Calculated properties

When a pair made of scandium replacing hafnium and indium replacing hafnium in monoclinic HfO2 (P2_1/c) (charge -1, spin 1/2, about C1 symmetry, nucleus: Hf with 7 O at 2.02 to 2.28 Å, 4.63 Å from the atom with the most spin) is calculated with DD-PBE0 on HSE06 geometries (remark: a lower, rearranged state exists; the isotropic part lacks core polarization), the isotropic ¹⁷⁷Hf hyperfine coupling a is 7.94 MHz and the axial ¹⁷⁷Hf hyperfine coupling b (A∥ = a + 2b) is 0.89 MHz.
We ran PBEsol on HSE06 geometries on a pair made of an interstitial hydrogen atom and scandium replacing hafnium in ordered Hf0.5Zr0.5O2 (Pc) (polar orthorhombic phase, Hf and Zr in alternate (001) planes, charge +1, spin 1/2, about C1 symmetry, nucleus: Hf with 7 O at 2.02 to 2.26 Å, 2.26 Å from the atom with the most spin) (remark: the isotropic part lacks core polarization) and found that its isotropic ¹⁷⁷Hf hyperfine coupling a is -11.4 MHz and its axial ¹⁷⁷Hf hyperfine coupling b (A∥ = a + 2b) is -0.28 MHz.
When F on O's site next to N on O's site in HfSiO4 (I41/amd) (charge +1, spin 1/2, about Cs symmetry, nucleus: Hf with 6 O at 2.05 to 2.24 Å, 1 N at 2.19 Å and 1 F at 2.61 Å, 2.19 Å from the atom with the most spin) is calculated with r2SCAN on HSE06 geometries (remark: the isotropic part lacks core polarization), the isotropic ¹⁷⁷Hf hyperfine coupling a is -27.2 MHz and the axial ¹⁷⁷Hf hyperfine coupling b (A∥ = a + 2b) is -1.43 MHz.